DFT results

Q: What does PBEsol give for Bi diffusion along the coincidence interface of Rh(111) with O-terminated α-quartz SiO2(0001) (matched at 13:4 surface cells, rotated by 13.9°, SiO2 strained by -1.5% and -1.5%) (remark: the same calculation in r2SCAN missed its lab check; an idealized interface)?
A: The energy of substitutional Bi above the most favourable Bi configuration there is 0.01 eV and the E(Bi_Rh + V_Rh pair) − E(most stable Bi state there) is 0.00 eV.